Calculated properties

r²SCAN+rVV10 run on Na4PaNp3Se8 (R-3m) finished: ⟨V_Bader⟩(Na) = 9.5 Å^3, ⟨V_Bader⟩(Pa) = 21.9 Å^3, ⟨V_Bader⟩(Np) = 22.2 Å^3, ⟨V_Bader⟩(Se) = 36.6 Å^3
r2SCAN run on In1 Ir4 Ti5 (P4/mmm) finished: ⟨V_Bader⟩(Ti) = 9.8 Å^3, ⟨V_Bader⟩(Ir) = 21.1 Å^3, ⟨V_Bader⟩(In) = 24.4 Å^3
r²SCAN+rVV10 run on Ba2 Ir1 N1 Sb1 (P4/mmm) finished: ⟨V_Bader⟩(Ba) = 26.4 Å^3, ⟨V_Bader⟩(Ir) = 28.0 Å^3, ⟨V_Bader⟩(Sb) = 42.3 Å^3, ⟨V_Bader⟩(N) = 13.3 Å^3
r2SCAN run on B1 Fe2 Nb1 (Cmcm) finished: ⟨V_Bader⟩(Nb) = 13.0 Å^3, ⟨V_Bader⟩(Fe) = 11.3 Å^3, ⟨V_Bader⟩(B) = 9.2 Å^3
r2SCAN run on Ag1 Au1 Hf1 Ti1 (P4mm) finished: ⟨V_Bader⟩(Hf) = 17.4 Å^3, ⟨V_Bader⟩(Ti) = 13.3 Å^3, ⟨V_Bader⟩(Ag) = 19.5 Å^3, ⟨V_Bader⟩(Au) = 22.4 Å^3
r2SCAN run on Hf2TiIn (I4/mmm) finished: ⟨V_Bader⟩(Hf) = 20.4 Å^3, ⟨V_Bader⟩(Ti) = 14.9 Å^3, ⟨V_Bader⟩(In) = 26.6 Å^3
r2SCAN run on In5 S8 (F-43m) finished: ⟨V_Bader⟩(In) = 16.0 Å^3, ⟨V_Bader⟩(S) = 28.8 Å^3
r²SCAN+rVV10 run on Tl3GaBr6 (Cmc21) finished: ⟨V_Bader⟩(Tl) = 33.7 Å^3, ⟨V_Bader⟩(Ga) = 12.7 Å^3, ⟨V_Bader⟩(Br) = 40.0 Å^3
r2SCAN run on SrCa5Zn4 (P4/mmm) finished: ⟨V_Bader⟩(Sr) = 35.2 Å^3, ⟨V_Bader⟩(Ca) = 17.8 Å^3, ⟨V_Bader⟩(Zn) = 37.4 Å^3
r²SCAN+rVV10 run on Co1 Cs1 Li1 Se2 (I-4m2) finished: ⟨V_Bader⟩(Cs) = 35.3 Å^3, ⟨V_Bader⟩(Li) = 3.3 Å^3, ⟨V_Bader⟩(Co) = 14.9 Å^3, ⟨V_Bader⟩(Se) = 35.1 Å^3
r2SCAN run on B6 Fe5 (Cmmm) finished: ⟨V_Bader⟩(Fe) = 8.7 Å^3, ⟨V_Bader⟩(B) = 7.2 Å^3
r2SCAN run on In4 La2 Mg3 (Cmce) finished: ⟨V_Bader⟩(La) = 27.0 Å^3, ⟨V_Bader⟩(Mg) = 9.0 Å^3, ⟨V_Bader⟩(In) = 39.4 Å^3
r2SCAN run on Ir2 Sn3 (C2/c) finished: ⟨V_Bader⟩(Ir) = 23.1 Å^3, ⟨V_Bader⟩(Sn) = 20.9 Å^3
r²SCAN+U run on Co1 K4 O8 P2 (C2/m) finished: ⟨V_Bader⟩(K) = 18.4 Å^3, ⟨V_Bader⟩(Co) = 9.6 Å^3, ⟨V_Bader⟩(P) = 2.9 Å^3, ⟨V_Bader⟩(O) = 15.7 Å^3
r2SCAN run on Ba2 Sr2 Zn3 (R-3m) finished: ⟨V_Bader⟩(Ba) = 37.7 Å^3, ⟨V_Bader⟩(Sr) = 24.3 Å^3, ⟨V_Bader⟩(Zn) = 42.9 Å^3
r2SCAN run on Pt1 Sr2 (P-62m) finished: ⟨V_Bader⟩(Sr) = 22.5 Å^3, ⟨V_Bader⟩(Pt) = 47.7 Å^3